Crystal  Symmetry  Theory  Remark  Highest phonon wavenumber at q = 0 (without LO–TO splitting) [cm-1]
CaAgSb  Pnma  r2SCAN  without LO-TO splitting  211
Tl$_{3}$VF$_{6}$  R$\bar{3}$m  r²SCAN+U  without LO-TO splitting  516